Calculated properties

With GGA-PBEsol, we obtain for substitutional Bi on the Ge site (Bi_Ge) in Sn3Ge2SiN8 (No. 44) (1 in 4) (remark: doubtful: it includes the strain energy of another functional's geometry) a substitution energy of 2.94 eV.

Calculations on substitutional S on the As site (S_As) (site 4 of 5) in InGa5PAs5 (No. 156) (1 in 15) with PBE+D3(BJ) (remark: doubtful: it includes the strain energy of another functional's geometry) yield a substitution energy of -0.08 eV.

With PW91, we obtain for Cu substituting for Mg (site 3 of 3) in Mg5ZnO6 (Cmmm) (1 in 20) (remark: doubtful: it includes the strain energy of another functional's geometry) a substitution energy of 5.11 eV.

With GGA-PBE, we obtain for substitutional As on the S site (As_S) in AgInSSe (No. 160) (1 in 7) (remark: doubtful: it includes the strain energy of another functional's geometry) a substitution energy of 1.32 eV.

Calculations on substitutional As on the Te site (As_Te) (site 1 of 4) in WSTe (No. 156) (1 in 12) with PBE+D3(BJ) yield a substitution energy of 0.30 eV.

With WC, we obtain for substitutional Ge on the Al site (Ge_Al) in AlBN2 (No. 156) (1 in 9) (remark: doubtful: it includes the strain energy of another functional's geometry) a substitution energy of 4.88 eV.

With GGA-PBE, we obtain for substitutional B on the Si site (B_Si) in Ge3Si (No. 166) (1 in 8) a substitution energy of 0.97 eV.

With GGA-PBE, we obtain for substitutional Sb (Sb_Te) in Te (No. 152) (1 in 27) a substitution energy of 0.01 eV.

With GGA-PBEsol, we obtain for Ge substituting for P in Al2AsP (P-4m2) (1 in 8) (remark: doubtful) a substitution energy of 2.14 eV.

Calculations on substitutional Cl on the O site (Cl_O) (next to 1 Ge and 2 Si) in GeSiO4 (No. 65) (1 in 16) with GGA-PBE yield a substitution energy of 5.22 eV.

With revPBE, we obtain for substitutional Ge on the Si site (Ge_Si) in Co3NiSi8 (No. 221) (1 in 16) (remark: doubtful: it includes the strain energy of another functional's geometry) a substitution energy of 0.80 eV.

With DFT-LDA, we obtain for substitutional Br on the Se site (Br_Se) in Mo2SeTe3 (No. 156) (1 in 4) (remark: doubtful: it includes the strain energy of another functional's geometry) a substitution energy of 0.65 eV.

With GGA-PBE, we obtain for substitutional Mn on the Cu site (Mn_Cu) in InCu3O2 (No. 166) (1 in 12) a substitution energy of -0.21 eV.

Calculations on substitutional S on the P site (S_P) (next to 3 Al and 1 In) in InAl3P2As2 (No. 6) (under +2.4% of biaxial strain in the (001) plane ({0001} on the underlying hexagonal axes), 1 in 8) with PET-OMat-S (machine-learned potential) yield a substitution energy of -0.17 eV.

With PBE+D3(BJ), we obtain for substitutional As on the Sb site (As_Sb) in Sb2O5 (No. 15) (1 in 8) (remark: doubtful: it includes the strain energy of another functional's geometry) a substitution energy of 1.40 eV.

With SevenNet-0 (machine-learned potential), we obtain for substitutional As on the Ge site (As_Ge) (site 1 of 2) in Ge2Sn3 (No. 12) (1 in 12) a substitution energy of -0.01 eV.

With vdW-DF, we obtain for substitutional Bi on the Sn site (Bi_Sn) in ZrSnSe4 (No. 164) (1 in 4) (remark: doubtful: it includes the strain energy of another functional's geometry) a substitution energy of 0.76 eV.

Calculations on substitutional As on the Ge site (As_Ge) in Si3C2Ge (No. 156) (1 in 4) with GGA-PBE (remark: doubtful: it includes the strain energy of another functional's geometry) yield a substitution energy of 1.10 eV.

With GGA-PBEsol, we obtain for As substituting for S (site 4 of 4) in IrS2 (Pnma) (1 in 32) a substitution energy of 0.94 eV.

Calculations on substitutional Ga on the Zn site (Ga_Zn) in Mg2ZnO3 (No. 71) (1 in 5) with PET-OMat-S (machine-learned potential) yield a substitution energy of 1.31 eV.

Calculations on C substituting for N in GaAlNAs (Pmm2) (1 in 8) with GGA-PBE yield a substitution energy of 1.57 eV.

With DFT-LDA, we obtain for substitutional Se on the N site (Se_N) (site 2 of 4) in SiGe3N4O2 (No. 1) (1 in 12) (remark: doubtful: it includes the strain energy of another functional's geometry) a substitution energy of 4.04 eV.

With DFT-LDA, we obtain for La substituting for Sr in SrPd2Ge2 (I4/mmm) (1 in 5) (remark: doubtful: it includes the strain energy of another functional's geometry) a substitution energy of -0.51 eV.

With MACE-MPA-0 (machine-learned potential), we obtain for substitutional Cu on the Zn site (Cu_Zn) in MgZnO2 (No. 156) (1 in 9) a substitution energy of 2.16 eV.

Calculations on substitutional B on the Si site (B_Si) (site 1 of 5) in GeSi9 (No. 8) (1 in 27) with SevenNet-0 (machine-learned potential) yield a substitution energy of 0.50 eV.

With PET-OMat-S (machine-learned potential), we obtain for substitutional Sn on the Al site (Sn_Al) (next to 2 Co and 6 Ni) in CoNi2Al3 (No. 164) (1 in 18) a substitution energy of 1.62 eV.

With r2SCAN meta-GGA, we obtain for substitutional Pb on the Sb site (Pb_Sb) in Bi5Sb3 (No. 160) (1 in 12) (remark: doubtful) a substitution energy of 0.28 eV.

With PET-MAD-S 1.6 (machine-learned potential), we obtain for Se substituting for Te (site 2 of 3) in Pt4Te7S (P3) (1 in 21) (remark: doubtful: it includes the strain energy of another functional's geometry) a substitution energy of 0.07 eV.

Calculations on W substituting for Ta in TaNb3N4 (P-6m2) (1 in 4) with GGA-PBE yield a substitution energy of 1.52 eV.

With rev-vdW-DF2, we obtain for Bi substituting for Se (next to 1 Pt and 2 Sn) in SnPtSe4 (P2/m) (1 in 16) a substitution energy of 0.96 eV.

With vdW-DF-C09, we obtain for substitutional Zr on the La site (Zr_La) in LaAu (No. 63) (1 in 12) (remark: doubtful: it includes the strain energy of another functional's geometry) a substitution energy of 1.07 eV.

Calculations on substitutional Br on the Te site (Br_Te) (site 1 of 3) in Sb4Se3Te3 (No. 6) (1 in 12) with PET-OMat-S+D3(BJ) (machine-learned potential) yield a substitution energy of -0.85 eV.